We ran r2SCANh, of the electrons alone, at long wavelengths on the indium aluminum phosphide In2AlP3 (I-4m2, tetragonal) and found that its Δn is 0.009 and its index of refraction is 2.880. When Ca3FeRhO6 (R-3c) is calculated with HSE06, on the structure from r2SCAN, of the electrons alone, at long wavelengths, the Δn is 0.380 and the index of refraction is 2.144. When the bismuth iron gallium oxide Bi2FeGaO6 (P1, triclinic) is calculated with HSE06, on the structure from r2SCAN+U, of the electrons alone, at long wavelengths, the Δn is 0.160 and the index of refraction is 2.267. We ran r2SCAN, of the electrons alone, at long wavelengths on the yttrium gallium oxide Y3Ga5O12 (Ia-3d, cubic) and found that its Δn is 0.000 and its index of refraction is 1.959. As measured, it has a refractive index of 1.919 (at 589 nm). We ran HSEsol, of the electrons alone, at long wavelengths on ordered In0.75Ga0.25Sb (P-43m, cubic) and found that its Δn is 0.000 and its index of refraction is 3.764. When K2Cd(CO3)2 (R-3m, rhombohedral) is calculated with r2SCAN, of the electrons alone, at long wavelengths, the Δn is 0.179 and the index of refraction is 1.629. When the calcium aluminum oxide Ca2Al6O11 (Pnnm, orthorhombic) is calculated with PBE0, of the electrons alone, at long wavelengths, the Δn is 0.003 and the index of refraction is 1.675. When Fe2GeO5 (P-1, triclinic) is calculated with HSE06, on the structure from r2SCAN+U, of the electrons alone, at long wavelengths, the Δn is 0.105 and the index of refraction is 2.118. When Cu2MnSiS4 (I-4, tetragonal) is calculated with HSE06, on the structure from r2SCAN, of the electrons alone, at long wavelengths, the Δn is 0.003 and the index of refraction is 2.453. When the barium oxide BaO3 (Aea2, orthorhombic) is calculated with PBE0, of the electrons alone, at long wavelengths, the Δn is 0.072 and the index of refraction is 1.659. We ran r2SCAN, of the electrons alone, at long wavelengths on Ba2Mg(BO3)2 (R-3m, rhombohedral) and found that its Δn is 0.117 and its index of refraction is 1.809. We ran HSE06, on the structure from r2SCAN+U, of the electrons alone, at long wavelengths on the silver manganese oxide Ag4Mn3O8 (R32, rhombohedral) and found that its Δn is 0.000 and its index of refraction is 2.606. When the copper scandium sulfide Cu3ScS3 (R-3, rhombohedral) is calculated with HSE06, of the electrons alone, at long wavelengths, the Δn is 0.179 and the index of refraction is 2.866. We ran r2SCAN, of the electrons alone, at long wavelengths on the calcium molybdenum oxide Ca3MoO6 (Cmc21, orthorhombic) and found that its Δn is 0.058 and its index of refraction is 1.819. We ran r2SCAN, of the electrons alone, at long wavelengths on ordered In0.125Al0.875N (Cm, monoclinic) and found that its Δn is 0.044 and its index of refraction is 2.121. We ran HSE06, on the structure from r2SCAN+U, of the electrons alone, at long wavelengths on AgFeMo2O8 (P2/c) and found that its Δn is 0.211 and its index of refraction is 2.359. When Zn2SiS4 (I-4, tetragonal) is calculated with r2SCANh, of the electrons alone, at long wavelengths, the Δn is 0.028 and the index of refraction is 2.263. When xenotime-type ScAsO4 is calculated with r2SCAN, of the electrons alone, at long wavelengths, the Δn is 0.144 and the index of refraction is 1.960. We ran r2SCAN, of the electrons alone, at long wavelengths on SrBiVO5 (P-1) and found that its Δn is 0.194 and its index of refraction is 2.016. We ran r2SCANh, of the electrons alone, at long wavelengths on Hg2SnSiP4 (I-4) and found that its Δn is 0.042 and its index of refraction is 3.441. We ran r2SCAN, of the electrons alone, at long wavelengths on the yttrium aluminum oxide Y3AlO6 (Cmc21, orthorhombic) and found that its Δn is 0.021 and its index of refraction is 1.919. When the potassium manganese oxide K3MnO3 (P21/c, monoclinic) is calculated with HSE06, on the structure from r2SCAN, of the electrons alone, at long wavelengths, the Δn is 0.171 and the index of refraction is 1.698. When Gd2ZnTiO6 (P21/c) is calculated with HSE06, on the structure from r2SCAN, of the electrons alone, at long wavelengths, the Δn is 0.044 and the index of refraction is 2.151. When SiS2 (P21/c, monoclinic) is calculated with r2SCAN, of the electrons alone, at long wavelengths, the Δn is 0.268 and the index of refraction is 2.087. We ran HSE06, of the electrons alone, at long wavelengths on Na5InO4 (Pmmn) and found that its Δn is 0.037 and its index of refraction is 1.646. We ran PBE0, of the electrons alone, at long wavelengths on the barium copper oxide BaCu2O2 (I41/amd, tetragonal) and found that its Δn is 0.013 and its index of refraction is 2.159. We ran HSE06, of the electrons alone, at long wavelengths on n = 3 Ruddlesden–Popper Sr4Ti3O10 and found that its Δn is 0.024 and its index of refraction is 2.156. When the magnesium niobium oxide Mg3Nb2O8 (I41/a, tetragonal) is calculated with r2SCAN, of the electrons alone, at long wavelengths, the Δn is 0.027 and the index of refraction is 2.006. When the potassium mercury tin telluride K2HgSnTe4 (I-42m, tetragonal) is calculated with HSEsol, of the electrons alone, at long wavelengths, the Δn is 0.556 and the index of refraction is 2.748. We ran HSEsol, of the electrons alone, at long wavelengths on In2S3 (R-3c) and found that its Δn is 0.034 and its index of refraction is 2.743. Experimentally, In2S3 (γ, P-3m1) has a refractive index of 3.06 (300 K, As-doped). When NdZnSbO (P4/nmm) is calculated with HSEsol, of the electrons alone, at long wavelengths, the Δn is 0.470 and the index of refraction is 3.154. We ran HSE06, on the structure from r2SCAN+U, of the electrons alone, at long wavelengths on åkermanite-type Sr2CoSi2O7 and found that its Δn is 0.023 and its index of refraction is 1.674. As measured, it has a refractive index of 1.6766 (at 589 nm, greatest principal value).